Simulation summary

Q: What does r2SCAN on r2SCAN+rVV10 geometries give for an F atom (in F5W; bonded to W; F-W 1.83 Å; one of 3 alike) of the adsorbed product of the step WF6 → WF5* + F* on bare wurtzite ZnO(10-10) (coverage 0.75 per nm²) (remark: the product may have lower forms)?
A: The net Bader charge of the fluorine atom in the ground state is -0.56 e and the spread of the F 1s initial-state shifts across like atoms (highest minus lowest) is 0.52 eV.

Q: What does HSE06 hybrid DFT give for an O atom (bonded to 2 Si at 1.64 to 1.65 Å with an angle of 163°; 3.8 Å from the defect's centre; 2.4 Å into the amorphous SiO2 from the other interface) at interstitial H (charge +1; 5.4 Å into the amorphous SiO2 from the interface) in a stack of SiO2 film on the Si(001) substrate in model 2 (remark: one small model of the interface)?
A: The ground-state IAO charge of O is -0.91 e.

Q: What does DFT (PBEsol) give for a single W atom adsorbed on the Pt(111) surface at 1/4 ML N coverage (remark: not checked against measurements; the adatom is metastable, as it's lower once it enters or rearranges the surface; it may sink or react before it hops; the added element's arrangement is assumed)?
A: The hopping diffusion barrier E_hop along the lowest-barrier direction is 1.273 eV.

Task: estimate the HSE06 on r2SCAN geometries result for an O atom (neighbours Ga at 1.91 Å (which has 4 O), Ga at 1.98 Å (4 O), Zn at 2.03 Å (4 O), In at 2.29 Å (5 O); 3.05 Å from the defect) at an O vacancy (charge +2; the missing O was bonded to 2 In and 2 Zn; nearest metals Zn at 2.2 Å, Zn at 2.2 Å, Ga at 2.7 Å, In at 2.8 Å and In at 2.9 Å) in amorphous In-Ga-Zn oxide (In:Ga:Zn = 1:1:4) (remark: such values missed their lab check; a learned potential made the glass; the sign means little, as η is near 1).
Answer: C_Q (e²qQ/h) of ¹⁷O -2.32 MHz and electric field gradient asymmetry parameter 0.93

Task: estimate the optB88-vdW on rev-vdW-DF2 geometries result for an ordered monolayer of the phosphonic acid C11H25O3P (R-PO(OH)2 → RPO3H* + H*, R = undecyl, H* on a surface anion) on unpassivated (110) face of rutile-structured SnO2 (coverage 2.33 molecules nm⁻², 1 per surface cell) (remark: not checked against measurements; sensitive to the slab's thickness; protons moved, so the layer isn't quite the equation's product).
Answer: monolayer formation energy per molecule from the uncoated substrate and the vapor (negative values favorable) -4.91 eV

Q: What does ωB97M-V/C-PCM//B3LYP-D4 give for the aqueous oxidation of the Si-Si bond of SiF-Si at a corner of a ten-atom cage cut from silicon and capped with H, as on a (111) face (a cluster model of silicon) by H2SO5 (3 more explicit waters, c(etchant) = 1 mol/L, etchant preassembled, oxidation in one step) (remark: this method missed its lab check)?
A: The maximum Gibbs energy rise from the reactants or any minimum to a later transition state at 25 °C is 140.5 kJ/mol and the log10 k (Eyring, per bond, k in s⁻¹, 25 °C, 1 M preassociated etchant) is -11.8.

Task: estimate the HSE06 hybrid DFT result for the Sb_Si–S_Si center in diamond cubic elemental silicon (lowest formation energy configuration for each q).
Answer: change in defect formation energy at -1.5% volumetric strain under hydrostatic deformation, charge state 0 82 meV, change in defect formation energy at +1.5% volumetric strain under hydrostatic deformation, charge state 0 -86 meV, E_f(ε) − E_f(0) for charge state q = 0, biaxial strain ε = -2% in the (001) plane, most favorable orientation 36 meV, formation energy at -1% strain under [110] uniaxial stress relative to the unstrained crystal, charge state 0, energetically most favourable orientation -20 meV and formation energy at +1% strain under [110] uniaxial stress relative to the unstrained crystal, charge state 0, energetically most favourable orientation -74 meV

Task: estimate the ωB97M-V/SMD//B3LYP-D4 result for oxidation of the Ge-H bond of GeH2(GeH3)-H (Ge cluster model) by H2O2(aq) with HCl(aq) (3 more explicit waters, c(etchant) = 1 mol/L, etchant preassembled, oxidation in one step) (remark: this method missed its lab check; B3LYP-D4 and ωB97M-V disagree, so the saddle may be misplaced; probably too high, as this functional overestimates saddles with a long O-O bond; ωB97M-V's barriers for Ge and SiGe are far above those from measured etch rates).
Answer: maximum Gibbs energy rise from the reactants or any minimum to a later transition state at 25 °C 129.3 kJ/mol and log10 k (Eyring, per bond, k in s⁻¹, 25 °C, 1 M preassociated etchant) -9.9

Task: estimate the HSE06 on r2SCAN geometries result for an O atom (bonded to 1 Ga and 2 Zn; 3.18 Å from the defect) at an O vacancy holding two H (charge +2; as one H on metal and a hydroxyl; the missing O was bonded to 2 Ga and 1 Zn; nearest metals Zn at 1.7 Å, Ga at 1.8 Å, Ga at 3.1 Å, Ga at 3.3 Å and Ga at 3.3 Å) in non-crystalline Ga-Zn oxide of metal composition Ga:Zn = 2:1 (remark: such values missed their lab check; a learned potential made the glass; includes a lasting rearrangement of the glass).
Answer: C_Q (e²qQ/h) of ¹⁷O -3.70 MHz

Task: estimate the PBE0-D3(BJ)/SMD//B3LYP-D4 result for the cleavage of the Ga–O bond of [Ga(OH)3-OSi(OH)3]⁻ (a cluster model for gallium silicate) by OH⁻ in water (microsolvated by 3 additional H2O, c(etchant) = 1 mol/L, bond hydrolysis) (remark: this method missed its lab check; continuum solvation is poor at so high a charge; the metal has fewer neighbors than in many solids, so may react far more easily than its film; the metal may hold too few waters; ωB97M-V's barriers on metals are below measured ones; forms with a further bridge, which can be much lower, were left out).
Answer: maximum Gibbs energy rise from the reactants or any minimum to a later transition state at 25 °C 36.7 kJ/mol and lg(k/s⁻¹) per bond from Eyring theory at 25 °C and c(etchant) = 1 mol/L 6.4

Q: What does RPBE ΔSCF on r2SCAN+rVV10 geometries give for a surface Ti atom (bonded to 3 N, and to O of the adsorbate; 0.7 Å above the adsorbate-free surface's top heavy atom) beside reacted H2O2 (split into O (on Ti) and H2O (with no bond to the surface)) on (111)-oriented TiN with one NH on every N site of the next growth layer (adsorbed at an areal density of 1.08/nm²) (remark: its lab check passed, but had no case like this; an idealized termination; its calibration, in a metal, may not carry over; other products may be lower)?
A: The Ti 2p3/2 BE (vs. E_F, one-point calibration to experiment) is 455.23 eV.

Task: estimate the rev-vdW-DF2 result for an ordered monolayer of the thiol C11H24S (R-SH → RS* + ½ H2, R = undecyl) on clean rhodium (111) surface (coverage 4.6 molecules nm⁻², 2 per surface cell).
Answer: number of gauche defects in the chains 0 per cell, mean molecule–substrate bond count 2.5 per molecule and average adsorbate–substrate bond length d(S–Rh) 2.40 Å

Task: estimate the rev-vdW-DF2 result for Bi-site Sb in free-standing BiOCl single layer (remark: one charge is never the lowest in HSE06 (negative U); such values missed their lab check).
Answer: (+2/+1) defect level above the top of the valence band 0.56 eV, (+2/+1) defect level below the bottom of the conduction band 2.20 eV, defect level ε(+2/+1) with respect to the vacuum level -7.10 eV, (+1/0) defect level above the top of the valence band 0.20 eV, (+1/0) defect level below the bottom of the conduction band 2.55 eV and defect level ε(+1/0) with respect to the vacuum level -7.46 eV

Q: What does rev-vdW-DF2 give for Co(CH2CHCH2)(CO)3 on Co/Si-terminated CoSi(100) with 20.5 preadsorbed Co atoms/nm² (1.56 nm² of surface per periodic cell) (remark: an adsorbed state may be short-lived; it may split as it lands)?
A: The d_min(Co_ads-Co_surf) is 2.38 Å, the shortest C–Co bond length between adsorbate and surface is 1.89 Å, the shortest O–Co bond length between adsorbate and surface is 1.95 Å, the max. C-C bond length (adsorbate) is 1.46 Å, the longest Co-C bond length in the adsorbate is 2.07 Å and the longest C-O bond length in the adsorbate is 1.29 Å.

Task: estimate the HSE06-D3(BJ)//r2SCAN+rVV10 result for the reaction O-GaMe2* + H2O2 → O-GaMe(OMe)* + H2O (oxidant's insertion; following O-H* + GaMe3 → O-GaMe2* + CH4; the grafted Ga is bonded to one O and one OH of the surface) on hydroxylated β-Ga2O3(010) with 5.8 terminal and 5.8 bridging OH/nm² (cell cross-section 1.37 nm² parallel to the surface) (remark: not checked against measurements).
Answer: pre-reaction adsorption energy, negative when bound -0.88 eV, E(separated products) − E(separated reactants) -3.99 eV, energy of reaction from isolated reactants to isolated products, at the best site identified -4.07 eV, product-complex energy relative to the separated reactants (products adsorbed, not yet desorbed) -4.68 eV and energy needed to release the adsorbed product into the gas phase 0.70 eV

Q: What does r2SCAN + T-matrix give for the point defect Au_In in bixbyite indium sesquioxide [Ia-3, no. 206] (In(S6) site, q = +2) (remark: not checked against measurements; the defect's scattering is probably a little low; a charged defect's resonance can depend on the cell's size)?
A: The lowest-lying phonon scattering resonance frequency, phase-shift derived, sharp or broad is 3.7 THz.